Compound  Space group  Case  Theory  Remark  Result
uncoated wurtzite-phase ZnO (10-10)  -  ordered monolayer of the phosphonic acid C11H23O3P (R-PO(OH)2 → RPO3H* + H*, R = undec-10-enyl, H* on a surface anion), 2.98 molecules per nm², 1 per cell  rev-vdW-DF2  -  number of gauche defects in the chains 0 per cell; average number of bonds to the surface 2 per molecule; mean d(O_mol–Zn_surf) 1.96 angstrom
O-site vacancy near the SiO2 (nitrided)/SiC (4H, polar faces) interface  -  0.6 Å into the amorphous SiO2 from interface 2, the C face, (000-1), of 4H-SiC against nitrided SiO2, total charge 0, reaction: Si-C + H2 → Si-H + H-C  HSE06  one path at one site in one model; the reactants have a lower arrangement; not checked against measurements  barrier for the forward reaction 1.92 eV; reaction energy, ΔE -0.61 eV
surface decomposition of CH3CH2CH2CH2* to CH3CH2CH2CH* + H* on the Al termination of Ni2Al3(10-11)  -  -  r²SCAN+rVV10//rev-vdW-DF2  not checked against measurements  surface reaction energy ΔE, each adsorbate in its own cell 0.02 eV
NH* → H* + N* on NH-precovered Ru(10-15) (8.9 NH/nm²)  -  1.35 nm² cell  rev-vdW-DF2  this method missed its lab check on clean surfaces' barriers; the layer rearranges into a higher form than its reference, and a lower one may exist  Ea from the adsorbed reactant 0.90 eV; activation barrier for the back reaction starting from separately adsorbed products 0.90 eV; change in transition-state energy from the clean surface, with both energies relative to the gas 0.73 eV
α-cristobalite SiO2(101) with 4.9 single silanols per nm²  -  etch step (*O)SiF(CH3)2 + H2O(g) → *OH + SiF(CH3)2(OH)(g) (H2O breaking the last Si-O back bond), 1.63 nm² cell  RPBE//r²SCAN+rVV10  r2SCAN+rVV10 missed its lab check on barriers  energy barrier from the adsorbed reactants to the transition state 1.55 eV; transition state energy ETS referenced to the free reactants 1.35 eV; backward barrier from the surface-bound products 1.50 eV
EtOH adsorbed on β-Si3N4(0001) with 6.0 Si-H and 6.0 NH per nm²  -  coverage 0.67 per nm², intact  r²SCAN+rVV10  -  deformation energy of the surface 0.15 eV; adsorbate contribution to the deformation energy 0.01 eV; interaction energy between the deformed adsorbate and the deformed surface -0.70 eV; Ec^nl contribution to E_ads -0.22 eV
Si0.5Ge0.5(100)-(2×1) slab whose dimer atoms each carry one Cl  -  O atom (in Cl2MoO2; bonded to Mo) of reacted MoO2Cl2 (turned into Cl3MoO2 (with Cl from the slab, on Si)), coverage 0.82 per nm²  r²SCAN ΔSCF on r²SCAN+rVV10 geometries  not checked against measurements; one random arrangement of the alloy; other products may be lower  initial-state term of ΔEB(O 1s) relative to O attached to Mo in MoO2Cl2 gas 0.94 eV
4H-SiC  P63mc  interstitial Rh, 4H polytype, charge 0, spin 1/2, about C1 symmetry, nucleus: Si with 4 C at 1.78 to 1.89 Å, 5.3 Å from the atom with the most spin  DD-PBE0 on HSE06 geometries  the isotropic part lacks core polarization  A_iso(²⁹Si) -18.5 MHz; anisotropic ²⁹Si hyperfine constant b (A∥ = a + 2b) -2.57 MHz
penetration of atomic hydrogen into the aluminum-terminated (100) surface of NiAl  -  1.5 H atoms/nm², from its most stable site up to 2.15 Å deep to that 2.15 to 4.3 Å deep, no tunneling  RPBE + harmonic transition-state theory on rescaled rev-vdW-DF2 geometries and vibrations  not checked against measurements  rate constant at 200 °C expressed as log₁₀(k/s⁻¹) 8.9; rate constant at 300 °C expressed as log₁₀(k/s⁻¹) 9.6; rate constant at 400 °C expressed as log₁₀(k/s⁻¹) 10.2
amorphous oxide of In and Zn in the atomic ratio 2:1  -  In atom (bonded to 6 O; 3.64 Å from the defect) at interstitial H (charge +1; as a hydroxyl; nearest metals Zn at 2.4 Å, In at 2.5 Å, Zn at 2.5 Å, In at 2.9 Å and Zn at 3.1 Å)  r2SCAN  such values missed their lab check, which had only other elements; a learned potential made the glass  ¹¹⁵In quadrupole coupling C_Q (eQV_zz/h) 99 MHz; asymmetry ηQ of the quadrupole coupling tensor 0.84
SiH2I adsorbed on Si-terminated C54-TiSi2(111) precovered with 8.8 Si per nm²  -  1.36 nm² cell  rev-vdW-DF2  -  adsorbate net charge from Bader charge analysis 0.08 e; adsorption-induced work function change -0.13 eV; highest adsorbate normal-mode frequency (harmonic approximation) 2162 cm^-1
formation of Al(CH3)2* and H* from AlH(CH3)2* on the Al/Co-terminated CoAl(110) slab with CH2CHCH2 preadsorbed at a surface density of 3.3 nm⁻²  -  0.91 nm² cell  RPBE//rev-vdW-DF2  this method puts whole depositions too far uphill  surface reaction energy ΔE, each adsorbate in its own cell -0.39 eV
Ge–O bond scission in Ge(OGeH3)(OH)2-OGeH3, a molecular model of GeO2, via acidic hydrolysis with H3O⁺ in water  -  3 further explicit waters, etchant at 1 mol/L, associative path  ωB97M-V/SMD//B3LYP-D4  this method missed its lab check; in ωB97M-V/SMD it lies below a neighboring minimum, so is no barrier from that side; probably too high, as the hydronium must stay beside the bond  ΔG of TS2 vs. separated reactants (H transfer, 25 °C) 42.5 kJ/mol
amorphous oxide of In and Zn in the atomic ratio 1:5  -  O atom (neighbours Zn at 1.89 Å (which has 3 O), Zn at 1.98 Å (4 O), Zn at 2.13 Å (4 O), Zn at 2.15 Å (4 O); 1.61 Å from the defect) at an O vacancy (charge +2; the missing O was bonded to 4 Zn; nearest metals Zn at 1.9 Å, Zn at 1.9 Å, Zn at 2.1 Å, Zn at 2.3 Å and Zn at 3.4 Å), 1 eV broadening, energy scale calibrated to ZnO's measured peak  r²SCAN with a full core hole  such values missed their lab check; a learned potential made the glass; includes a lasting rearrangement of the glass  O K-edge XANES onset energy at σ = 0.25 Mb 531.63 eV; center of gravity of the O K-edge absorption from 528 to 548 eV 538.36 eV; energy position of peak 1 of 3 in the O K-edge X-ray absorption near-edge structure 533.9 eV; E_peak (O K-edge XAS, 2nd of 3 peaks) 540.8 eV; O K-edge XANES peak position (peak 3 of 3) 544.5 eV
bilayer of GaSe-type GaInSe2 (Se-Ga-In-Se from the bottom) on ZrSe2 in AbC BaaB stacking  -  sites lettered from the bottom, anions in capitals, strained to a common lattice  rev-vdW-DF2  not checked against measurements  potential step (top vacuum minus bottom vacuum) -299.8 mV; rigid-layer shear mode frequency 11.4 cm^-1; interlayer breathing mode of rigid layers 26.8 cm^-1
fluorine substituting for oxygen in amorphous gallium zinc oxide with Ga:Zn = 5:1  -  at an O site originally bonded to Ga at 1.84 Å, Ga at 1.88 Å, Ga at 1.90 Å, Fermi level at the conduction band minimum, against ½F2 and ½O2  HISS  a learned potential made the glass; not checked against measurements; one site in one model  energy of formation for charge state +1 0.73 eV